Simulation summary

| Compound | Theory | Remark | Distance from Fe to the nearest S atom, charge state q = 0 [angstrom] | Bader charge of the Fe atom in charge state 0 [e] |
|---|---|---|---|---|
| Fe interstitial inside the layer of free-standing monolayer 2H-MoS2 | HSE | the same atoms are lower as another defect; such sites, shapes and spins missed their lab check | 2.14 | 0.69 |